DFT results

Mn2Cu [Fddd, #70], (011) face | r2SCAN | work function 4.4 eV
Li8Fe7CoAs8 [P-4m2, #115], (001) face | r2SCAN | work function 2.9 eV
Nb2WCoB3 [Cmcm, #63], (170) face | r2SCAN | work function 4.1 eV
Cr4Pd [I4/m, #87], (100) face | r2SCAN+rVV10 | work function 4.0 eV
Fe2CoNi [P4/mmm, #123], (110) face | r2SCAN | work function 4.8 eV
CaMgCu4 [F-43m, #216], (110) face | r2SCAN | work function 3.6 eV
NaIn3 [C2/m, #12], (11-2) face | r2SCAN | work function 3.7 eV
pyrite-type CoTe2, (211) face | r2SCAN+rVV10 | work function 4.8 eV